Computed values

substrate-free Hf₀.₅Zr₀.₅O₂ film 8 cation layers thick, cut parallel to the (101) plane of the monoclinic P21/c crystal, Hf and Zr in alternate planes, with 2 H2O taken up on each face per 41 Å² cell by r²SCAN+rVV10 (remark: not checked against measurements) -> mean metal–ligand bond distance ⟨d⟩ in metal layer 1 numbered from the surface and averaged over the two faces 2.080 Å, mean metal–ligand bond distance ⟨d⟩ in metal layer 2 numbered from the surface and averaged over the two faces 2.138 Å, mean metal–ligand bond distance ⟨d⟩ in metal layer 3 numbered from the surface and averaged over the two faces 2.131 Å, mean metal–ligand bond distance ⟨d⟩ in metal layer 4 numbered from the surface and averaged over the two faces 2.133 Å
10-cation-layer α-Ga₂O₃(101̄0) slab (corundum, R3̄c) in vacuum, indexed on a 5.0 × 5.0 × 13.4 Å cell, bare by r²SCAN+rVV10 (remark: not checked against measurements) -> mean metal–ligand bond distance ⟨d⟩ in metal layer 1 numbered from the surface and averaged over the two faces 1.862 Å, mean metal–ligand bond distance ⟨d⟩ in metal layer 2 numbered from the surface and averaged over the two faces 1.992 Å, mean metal–ligand bond distance ⟨d⟩ in metal layer 3 numbered from the surface and averaged over the two faces 1.972 Å, mean metal–ligand bond distance ⟨d⟩ in metal layer 4 numbered from the surface and averaged over the two faces 1.985 Å, mean metal–ligand bond distance ⟨d⟩ in metal layer 5 numbered from the surface and averaged over the two faces 1.983 Å
unsupported orthorhombic GeO₂(100) film (α-PbO₂ type, Pbcn, 2 cation layers), indexed on a 4.3 × 5.3 × 4.8 Å cell, bare by r²SCAN+rVV10 (remark: not checked against measurements; the film left that phase as it relaxed, and what it became depends on the search) -> mean metal–ligand bond distance ⟨d⟩ in metal layer 1 numbered from the surface and averaged over the two faces 1.801 Å
a free-standing (0001) film of 6 cation layers cut from wurtzite (P63mc) GaN, 2×2 cell, with 4 × (OH⁻ added on the positive face and H⁺ added on the negative face) per 35 Å² cell by r²SCAN+rVV10 (remark: not checked against measurements; the relaxation didn't fully converge) -> mean nearest-neighbor cation–anion distance in cation layer 1 from the polarization's positive face 2.063 Å, mean nearest-neighbor cation–anion distance in cation layer 2 from the polarization's positive face 1.921 Å, mean nearest-neighbor cation–anion distance in cation layer 3 from the polarization's positive face 1.950 Å, mean nearest-neighbor cation–anion distance in cation layer 4 from the polarization's positive face 1.950 Å, mean nearest-neighbor cation–anion distance in cation layer 5 from the polarization's positive face 1.952 Å, mean nearest-neighbor cation–anion distance in cation layer 6 from the polarization's positive face 1.939 Å
free-standing fluorite-type CeO₂ (Fm-3m) nanosheet with (111) faces and 5 cation layers, at -2% biaxial strain, bare by r²SCAN+rVV10 (remark: not checked against measurements) -> mean metal–ligand bond distance ⟨d⟩ in metal layer 1 numbered from the surface and averaged over the two faces 2.324 Å, mean metal–ligand bond distance ⟨d⟩ in metal layer 2 numbered from the surface and averaged over the two faces 2.334 Å, mean metal–ligand bond distance ⟨d⟩ in metal layer 3 numbered from the surface and averaged over the two faces 2.335 Å
free-standing rutile (P42/mnm) SnO₂(110) slab with 4 cation layers, 2×1 cell, with 2 HF taken up on each face per 43 Å² cell by r²SCAN+rVV10 (remark: not checked against measurements) -> mean metal–ligand bond distance ⟨d⟩ in metal layer 1 numbered from the surface and averaged over the two faces 2.060 Å, mean metal–ligand bond distance ⟨d⟩ in metal layer 2 numbered from the surface and averaged over the two faces 2.062 Å
a free-standing (011) film of 5 cation layers cut from polar orthorhombic (Pmn21) HfO2, indexed on a 3.4 × 5.1 × 3.8 Å cell, with 2 × (O replaced by NH) on each face per 43 Å² cell by r²SCAN+rVV10 (remark: not checked against measurements; it may have no barrier to the lower form; only metastable) -> mean nearest-neighbor cation–anion distance in cation layer 1 from the polarization's positive face 2.126 Å, mean nearest-neighbor cation–anion distance in cation layer 2 from the polarization's positive face 2.119 Å, mean nearest-neighbor cation–anion distance in cation layer 3 from the polarization's positive face 2.109 Å, mean nearest-neighbor cation–anion distance in cation layer 4 from the polarization's positive face 2.107 Å, mean nearest-neighbor cation–anion distance in cation layer 5 from the polarization's positive face 2.110 Å
free-standing ZrO₂ slab (parent phase: antipolar orthorhombic Pbca, orientation: (211), cation layers: 5), indexed on a 10.1 × 5.3 × 5.1 Å cell, with 4 × (O replaced by 2 F) on each face per 91 Å² cell by r²SCAN+rVV10 (remark: not checked against measurements) -> mean metal–ligand bond distance ⟨d⟩ in metal layer 1 numbered from the surface and averaged over the two faces 2.126 Å, mean metal–ligand bond distance ⟨d⟩ in metal layer 2 numbered from the surface and averaged over the two faces 2.152 Å, mean metal–ligand bond distance ⟨d⟩ in metal layer 3 numbered from the surface and averaged over the two faces 2.151 Å